Calculated properties

DFT-PBEsol gives a Cd atom occupying an In lattice site (CdIn) (site 1 of 5) in GaIn₅PSb₅ [Cm, no. 8] (1 in 15) a computed energy gap between occupied and unoccupied states of 0.000 eV. hybrid DFT (HSE06) gives a Pd atom occupying a Te lattice site (PdTe) (3-fold site) in rhombohedral arsenic telluride (1 in 21) a computed energy gap between occupied and unoccupied states of 0.154 eV. rSCAN predicts that Ge₇Si₇C₂ [Cm, no. 8] has a computed energy gap between occupied and unoccupied states of 0.000 eV. hybrid DFT (HSE06) gives a N atom occupying a P lattice site (NP) (site 1 of 3) in Ga₇P₃As₂Sb₂ [Cm, no. 8] (1 in 9) a computed energy gap between occupied and unoccupied states of 0.175 eV. DFT-PBEsol gives a neutral O vacancy (VO) in TiNiLa₂O₆ [R-3, no. 148] (30-atom cell) (remark: not the ground state) a computed energy gap between occupied and unoccupied states of 0.000 eV. DD-r2SCANH gives a vanadium atom occupying a Se lattice site in calcium selenate (CaSeO₄) [Cmce, no. 64] (1 in 4) a computed energy gap between occupied and unoccupied states of 4.721 eV, a net spin magnetization integrated over the cell of 1 μB and a maximum site-projected spin moment of 0.753 μB. hybrid DFT (HSE06) predicts that As substituting for S (site 2 of 3) in Cd5S3Te2 [Cm] (1 in 9) has a computed energy gap between occupied and unoccupied states of 0.000 eV. hybrid DFT (HSE06) gives Ge₅C [P-3m1, no. 164] a computed energy gap between occupied and unoccupied states of 0.056 eV. HSE12 predicts that a Nb atom occupying a Ti lattice site (NbTi) in TiK₂As₂ [Ibam, no. 72] (1 in 6) has a computed energy gap between occupied and unoccupied states of 0.638 eV, a net spin magnetization integrated over the cell of 1 μB and a maximum site-projected spin moment of 0.413 μB. rev-vdW-DF2 predicts that a Bi atom occupying a Mo lattice site (BiMo) (site 2 of 3) in Mo₂Se₃Te [Imm2, no. 44] (25% Bi) has a computed energy gap between occupied and unoccupied states of 0.000 eV. HSE03 predicts that neutral interstitial O (Oᵢ) in Nb₂Ti₂BaO₆ [P4/mmm, no. 123] (33-atom cell) has a computed energy gap between occupied and unoccupied states of 0.000 eV. DD-RSH-CAM predicts that P substituting for S in CdHgC4N4S4 [I-4] (12.5% P) has a computed energy gap between occupied and unoccupied states of 3.226 eV, a net spin magnetization integrated over the cell of 1 μB and a maximum site-projected spin moment of 0.376 μB.